{"formula": "gas-phase protolysis Pt(MeCp)(CH3)2F + HF → Pt(MeCp)(CH3)F2 + CH4", "xc": "ωB97M-V//ωB97X-D3(BJ)", "remark": "this method missed its lab check on transition metals' reaction enthalpies", "reaction enthalpy at 298 K [kJ/mol]": 23.5, "Gibbs energy of reaction at 100 °C and 1 bar [kJ/mol]": 24.0, "Gibbs energy of reaction at 200 °C and 1 bar [kJ/mol]": 24.4, "Gibbs energy of reaction at 300 °C and 1 bar [kJ/mol]": 25.1, "Gibbs energy of reaction at 400 °C and 1 bar [kJ/mol]": 25.9}
{"formula": "alpha-Ga2O3", "sg": "R-3c", "case": "Fe_Ga center, charge +2, 3 unpaired electrons, no free-carrier scattering, 1e20 defects/cm³, averaged over directions", "xc": "PBEsol (partly with r2SCAN force constants) + T-matrix and Boltzmann transport", "remark": "the same calculation in r2SCAN missed its lab check on dopants that give free carriers; the defect's scattering is probably a little low; leaves out scattering by the defect's spin or reorientation", "reduction of the lattice thermal conductivity at 300 K [%]": 9.5, "added thermal resistivity at 300 K [m K/kW]": 6.9}
{"formula": "nitrogen on the oxygen site near the interface of a-Al2O3 on a-InGaZn4O7", "case": "2.2 Å into the amorphous InGaZn4O7 from interface 1, at a site bonded to 4 Zn", "xc": "HISS", "remark": "one site in one model; includes a wider rearrangement of the stack; not converged with the cell's size; the same calculation in HSE06 missed its lab check", "effective correlation energy U (charge +4) [eV]": 0.94, "effective correlation energy U (charge +3) [eV]": -0.91, "effective correlation energy U (charge +2) [eV]": 1.07, "effective correlation energy U (charge +1) [eV]": -1.42}
{"formula": "a-In–Ga–Zn–O with cation ratio In:Ga:Zn = 2:3:1", "case": "O atom (bonded to 1 In and 2 Ga at 1.82 to 2.26 Å) (the lower in coupling of 2 such), defect-free, quenched sample 3", "xc": "LAK on r2SCAN geometries", "remark": "such values missed their lab check; a learned potential made the glass", "quadrupole coupling C_Q of ¹⁷O [MHz]": 4.54}
{"formula": "interstitial H in amorphous In-Mg-Zn oxide (In:Mg:Zn = 3:1:2)", "xc": "HSE06 (relaxed in HSE06)", "remark": "a learned potential made the glass; not checked against measurements; leaves out levels buried in the valence band; some of its traps are shallow in r2SCAN, and may ionise in a larger cell", "standard deviation over sites of the filled Kohn-Sham defect level (charge -1, as a hydroxyl beside two trapped electrons) [eV]": 0.27}
{"formula": "hexagonal La2O3", "sg": "P-3m1", "case": "Y on La's site, charge +1, spin 1/2, about C1 symmetry, nucleus: La with 7 O at 2.32 to 2.78 Å, 2.78 Å from the atom with the most spin", "xc": "r2SCAN on HSE06 geometries", "remark": "the isotropic part lacks core polarization", "isotropic ¹³⁹La hyperfine coupling a [MHz]": -16.3, "axial ¹³⁹La hyperfine coupling b (A∥ = a + 2b) [MHz]": 1.83}
{"formula": "TS geometry for migration of atomic sulfur into Mo(111)", "case": "1.9 S atoms/nm², between its most stable site on the surface and that 2.15 to 4.3 Å deep", "xc": "rev-vdW-DF2", "remark": "the saddle leads to a state with a displaced host atom", "largest displacement of a host atom [Å]": 0.78, "strain energy of the host lattice [eV]": 4.41}
{"formula": "CHf", "sg": "Fm-3m", "case": "antimony impurity atoms dissolved, rich limits set by the pure elements or spontaneous vacancies, ignoring other compounds", "xc": "r2SCAN meta-GGA", "remark": "this method missed its lab check; this route is in doubt", "equilibrium activation energy of diffusion by Hf vacancies, from its most stable site (Hf-rich) [eV]": 12.92, "equilibrium activation energy of diffusion by Hf vacancies, from its most stable site (C-rich) [eV]": 10.23}
{"formula": "Mo3Si", "sg": "Pm-3n", "case": "Ag_Si center, rich limits set by the pure elements or spontaneous vacancies, ignoring other compounds", "xc": "optB86b-vdW on r2SCAN geometries", "remark": "not checked against measurements", "solution energy (Mo-rich, Ag from bulk Ag) [eV]": 1.33, "solution energy (Si-rich, Ag from bulk Ag) [eV]": 2.55}
{"formula": "MoSi2", "sg": "I4/mmm", "case": "Os migration by the vacancy mechanism, on Mo's site, paired with a vacancy of Mo", "xc": "optB86b-vdW on r2SCAN geometries", "remark": "the same calculation in r2SCAN missed its lab check; may not be converged with the cell's size; an upper bound", "activation energy of diffusion at a fixed vacancy concentration [eV]": 5.69}
{"formula": "Ni at the coincidence interface of Mo(110) with Ta-terminated WC-type TaN(0001)", "case": "substituting on the most compressed Mo site, one solute atom per 1.05 nm², matched at 15:14 surface cells, rotated by 0.4°, TaN strained by 1.4% and -0.7%", "xc": "r2SCAN meta-GGA", "remark": "not checked against measurements; an idealized interface, with no sites tried inside the TaN", "segregation energy from a substitutional site in bulk Mo (negative if bound) [eV]": 0.21}
{"formula": "RuO4 on the Al/Ru-terminated (110) surface of RuAl", "xc": "rev-vdW-DF2", "remark": "this method missed its lab check on binding energies", "harmonic free energy of adsorption at 10 Pa (200 °C) [eV]": -5.03, "harmonic free energy of adsorption at 10 Pa (300 °C) [eV]": -4.76, "harmonic free energy of adsorption at 10 Pa (400 °C) [eV]": -4.49}
{"formula": "a-In–Ga–Zn–O with cation ratio In:Ga:Zn = 10:1:1", "case": "O atom (bonded to 3 In and 1 Ga; 2.64 Å from the defect) at an O vacancy holding one H (charge +1; as H on metal; the missing O was bonded to 3 In and 1 Ga; nearest metals Ga at 1.8 Å, In at 2.2 Å, In at 2.5 Å, In at 2.8 Å and In at 3.6 Å)", "xc": "r2SCAN meta-GGA", "remark": "not checked against measurements; a learned potential made the glass; the structure isn't a minimum in HSE06; without the cell's charged background, about 0.2 eV higher per unit of positive charge; with the core hole its sign may differ", "initial-state O 1s binding-energy shift (relative to its element's mean in the defect-free film) [eV]": 0.49, "initial-state O 1s binding-energy shift (relative to the same atom without the defect) [eV]": 0.31}
{"formula": "a single Al adatom on Al(111) with Cu in a quarter of its top layer", "xc": "r2SCAN+rVV10", "remark": "the added element's arrangement is assumed", "distance to the nearest Cu atom (at its lowest site) [Å]": 2.38, "height above the clean surface's outermost atom (at its lowest site) [Å]": 1.29, "magnitude of its Hirshfeld spin moment (at its lowest site) [μB]": 0.00}
{"formula": "gaseous PH2(OH)", "case": "name: hydroxyphosphine", "xc": "G0W0@ωB97X-D3(BJ)//ωB97X-D3(BJ)", "remark": "not checked against measurements", "binding energy of occupied level 6 (counted from the highest, with levels of like energy grouped) [eV]": 21.1, "binding energy of occupied level 7 (counted from the highest, with levels of like energy grouped) [eV]": 32.2}
{"formula": "indium zinc oxide (amorphous, 1 In per 2 Zn)", "case": "O atom (bonded to 2 In and 2 Zn; 2.79 Å from the defect) at an O vacancy with one H 2.6 Å away (charge -1; as H on metal; the missing O was bonded to 2 In and 1 Zn; the metals nearest to the vacant site are Zn at 1.7 Å, In at 1.7 Å, In at 1.9 Å, In at 3.2 Å and Zn at 3.7 Å)", "xc": "LAK on r2SCAN geometries", "remark": "such values missed their lab check; a learned potential made the glass; metals trap two of the electrons, and in HSE06 such forms are almost never as stable as charge +1; the sign means little, as η is near 1", "quadrupole coupling C_Q of ¹⁷O [MHz]": -2.24}
{"formula": "indium gallium oxide (amorphous, 2 In per 1 Ga)", "case": "Ga atom (neighbours O at 1.88, 1.90, 1.95 and 2.18 Å; H at 1.68 Å; nearest metal In at 3.14 Å; 1.68 Å from the defect) at interstitial H (charge -1; as H on metal; nearest metals Ga at 1.7 Å, In at 1.9 Å, Ga at 3.0 Å, In at 3.2 Å and In at 3.4 Å)", "xc": "HSE06 ΔSCF on r2SCAN geometries", "remark": "not checked against measurements; a learned potential made the glass; the structure isn't a minimum in HSE06; usually not the lowest form at this charge; without the cell's charged background, about 0.2 eV higher per unit of positive charge", "core-level Ga 2p binding-energy shift (relative to its element's mean in the defect-free film) [eV]": -0.18}
{"formula": "gallium zinc oxide (amorphous, 5 Ga per 1 Zn)", "case": "O atom (bonded to 2 Ga and 1 Zn; 3.13 Å from the defect) at an O vacancy (charge +2; the missing O was bonded to 3 Ga; nearest metals Ga at 1.7 Å, Ga at 2.4 Å, Ga at 2.7 Å, Ga at 2.9 Å and Ga at 3.2 Å)", "xc": "r2SCAN meta-GGA", "remark": "such values missed their lab check; a learned potential made the glass", "quadrupole coupling C_Q of ¹⁷O [MHz]": 6.30, "field-gradient asymmetry η": 0.73}
{"formula": "the reaction SiH2I2* → SiHI2* + H* on Ru/Si-terminated CsCl-type RuSi(110) precovered with 7.2 Cl per nm²", "case": "0.97 nm² cell", "xc": "RPBE//rev-vdW-DF2", "remark": "the layer rearranges into a higher form than its reference, and a lower one may exist; an adsorbed state may be short-lived; the surface itself rearranges; the reactant is unbound in this method, so this means little", "activation barrier from the adsorbed reactant [eV]": 1.44}
{"formula": "indium gallium oxide (amorphous, 1 In per 2 Ga)", "case": "In atom (bonded to 6 O at 2.06 to 2.28 Å), defect-free, quenched sample 5", "xc": "LAK on r2SCAN geometries", "remark": "such values missed their lab check, which had only other elements; a learned potential made the glass", "quadrupole coupling C_Q of ¹¹⁵In [MHz]": -184}
{"formula": "the transition state of the gas-phase oxidative addition CoCl2 + CH4 → CoH(CH3)Cl2", "case": "doublet path", "xc": "ωB97X-D3(BJ)", "C-H distance (breaking bond) [Å]": 2.33, "C-H Mayer bond order (breaking bond)": 0.03, "Co-C distance (forming bond) [Å]": 1.92, "Co-C Mayer bond order (forming bond)": 0.95, "Co-H distance (forming bond) [Å]": 1.41, "Co-H Mayer bond order (forming bond)": 0.88}
{"formula": "AsGa", "case": "Mg_Ga–O_As pair, in its lowest form at each charge", "xc": "r2SCAN meta-GGA", "relaxation volume (charge -2, Fermi level at the valence band top) [Å³]": -14.2, "relaxation volume (charge -2, Fermi level at the conduction band bottom) [Å³]": -49.7, "slope of the formation energy with tensile biaxial strain in the (001) plane (charge -2, Fermi level at the valence band top, minimum over orientations) [meV/%]": 31, "slope of the formation energy with tensile biaxial strain in the (001) plane (charge -2, Fermi level at the valence band top, maximum over orientations) [meV/%]": 158, "slope of the formation energy with tensile strain under uniaxial stress along [110] (charge -2, Fermi level at the valence band top, minimum over orientations) [meV/%]": -32, "slope of the formation energy with tensile strain under uniaxial stress along [110] (charge -2, Fermi level at the valence band top, maximum over orientations) [meV/%]": 95}
{"formula": "P63mc InN containing 2.0×10²¹ cm⁻³ of Sn_In substitutional defects (6.25% of In sites)", "case": "periodic array of neutral dopants, at the undoped r2SCAN lattice, no spin-orbit coupling", "xc": "LAK on r2SCAN geometries", "remark": "not checked against measurements", "number of free electrons per dopant": 1}
{"formula": "a-HfO2-coated a-InGa3Zn2O8", "case": "O atom (bonded to 1 Ga at 1.98 Å and 3 Hf at 2.19 to 2.35 Å; 2.2 Å from the defect's centre; 1.4 Å into the amorphous HfO2 from the interface) at an O vacancy (charge +2; 2.0 Å into the amorphous HfO2 from the interface) in a stack", "xc": "HSE06 ΔSCF", "remark": "atoms' shifts narrowly missed their lab check; one small model of the interface", "core-level O 1s binding-energy shift (relative to the same atom without the defect) [eV]": 0.35}
{"formula": "P63mc AlN containing 3.0×10²¹ cm⁻³ of S_N substitutional defects (6.25% of N sites)", "case": "periodic array of neutral dopants, at the undoped r2SCAN lattice, no spin-orbit coupling", "xc": "r2SCAN meta-GGA", "remark": "not checked against measurements", "magnetic moment per dopant [μB]": 1, "magnetic moment on S [μB]": 0.00, "magnetic moment on S's neighbors [μB]": 0.22}
{"formula": "amorphous In-Zn oxide (In:Zn = 5:1)", "case": "In atom (bonded to 5 O at 2.07 to 2.20 Å), defect-free, quenched sample 5", "xc": "r2SCAN with semicore states", "remark": "such values missed their lab check, which had only other elements; a learned potential made the glass", "quadrupole coupling C_Q of ¹¹⁵In [MHz]": 137}
{"formula": "W on the Al site at the coincidence interface between RuAl(110) and O-terminated α-quartz SiO2(0001)", "case": "substituting on the most compressed Al site, one solute atom per 1.26 nm², matched at 10:6 surface cells, rotated by 0°, SiO2 strained by 1.1% and -1%", "xc": "r2SCAN meta-GGA", "remark": "not checked against measurements; an idealized interface, with no sites tried inside the SiO2; the partner has distorted; may not be fully relaxed; the host has moments that may be an artifact; the interface was relaxed in a higher electronic state", "segregation energy from a substitutional site in bulk RuAl (negative if bound) [eV]": 1.63}
{"formula": "uncovered Ta(110) surface", "case": "reaction Ru(dmbd)(CO)3 → Ru(dmbd)(CO)2* + CO* (dissociative adsorption; dmbd = 2,3-dimethylbutadiene), 1.23 nm² cell", "xc": "RPBE//r2SCAN+rVV10", "remark": "not checked against measurements", "reaction energy (from the separated reactants to the product, at the best site found) [eV]": -4.81}
{"formula": "h-BN", "case": "Si_B–V_N pair, at the measured lattice, charge +2, atom: Si with 3 N at 1.69 to 1.97 Å, part of the defect", "xc": "r2SCAN meta-GGA", "remark": "the vacancy's electrons may be shared out unevenly", "Bader charge of Si (ground state) [e]": 2.18}
{"formula": "bare θ-TaN(0001), ending in Ta", "case": "Cl atom (bonded to 3 Ta of the surface; one of 3 alike) of reacted MoCl5 (split into Cl2Mo (on Ta) and 3 × Cl (on Ta)), coverage 1.12 per nm²", "xc": "RPBE ΔSCF on r2SCAN+rVV10 geometries", "remark": "its lab check passed, but had no case like this; the surface is metastable, as it has a lower form; other products may be lower", "core-level Cl 2p3/2 binding energy (from the Fermi level, calibrated to one measured line) [eV]": 200.19}
{"formula": "gaseous InEt2", "case": "name: diethylindium", "xc": "binary-encounter-Bethe (BEB) theory on G0W0 levels//ωB97X-D3(BJ)", "remark": "not checked against measurements", "electron energy at the peak of the ionization cross section [eV]": 70}
{"formula": "gallium zinc oxide (amorphous, 2 Ga per 1 Zn)", "case": "Ga atom (bonded to 5 O; 3.92 Å from the defect) at interstitial H (charge -1; as a hydroxyl; nearest metals Ga at 2.5 Å, Ga at 2.5 Å, Ga at 2.6 Å, Ga at 3.0 Å and Ga at 3.1 Å)", "xc": "HSE06 on r2SCAN geometries", "remark": "such values missed their lab check; a learned potential made the glass; metals trap two of the electrons; includes a lasting rearrangement of the glass", "quadrupole coupling C_Q of ⁷¹Ga [MHz]": 11.4}